1. CrVF6 (space group R-3), transition: Curie: r2SCAN+rVV10 fit to orders paramagnetic Curie temperature θ_p by total-energy mapping of magnetic orders 56 K, spin-wave bandwidth (total-energy mapping method) 27 meV, spin wave stiffness coefficient from exchange constants fitted to spin configurations 32 meV Å²
2. LiCoF4 (space group Pnc2), transition: Néel: r2SCAN+U fit to orders paramagnetic Curie temperature θ_p by total-energy mapping of magnetic orders -196 K, spin-wave bandwidth (total-energy mapping method) 25 meV, spin-wave speed c from a spin model fitted to the energies of magnetic orderings 10.5 km/s
3. Cs3Mo2Cl9 (space group P-3m1), transition: Néel: r2SCAN+U+rVV10 fit to orders paramagnetic Curie temperature θ_p by total-energy mapping of magnetic orders -119 K, spin-wave bandwidth (total-energy mapping method) 17 meV, spin-wave speed c from a spin model fitted to the energies of magnetic orderings 7.8 km/s
4. Gd2LuAlS6 (space group P21/c), transition: Néel: r2SCAN fit to orders paramagnetic Curie temperature θ_p by total-energy mapping of magnetic orders -1 K, spin-wave bandwidth (total-energy mapping method) 0.000 meV, spin-wave speed c from a spin model fitted to the energies of magnetic orderings 0.1 km/s
5. BaCuFeS3 (space group Ama2), transition: Néel: r2SCAN fit to orders paramagnetic Curie temperature θ_p by total-energy mapping of magnetic orders -1454 K, spin-wave bandwidth (total-energy mapping method) 285 meV, spin-wave speed c from a spin model fitted to the energies of magnetic orderings 105.0 km/s
6. CrV2SbO8 (space group C2/m), transition: Curie: r2SCAN+U fit to orders paramagnetic Curie temperature θ_p by total-energy mapping of magnetic orders 127 K, spin-wave bandwidth (total-energy mapping method) 102 meV, spin wave stiffness coefficient from exchange constants fitted to spin configurations 74 meV Å²
7. CoF3 (space group C2/c), transition: Néel: r2SCAN+U fit to orders paramagnetic Curie temperature θ_p by total-energy mapping of magnetic orders -563 K, spin-wave bandwidth (total-energy mapping method) 68 meV, spin-wave speed c from a spin model fitted to the energies of magnetic orderings 22.7 km/s
8. CrSbO4 (space group I4_1md), transition: Néel: r2SCAN+U fit to orders paramagnetic Curie temperature θ_p by total-energy mapping of magnetic orders -43 K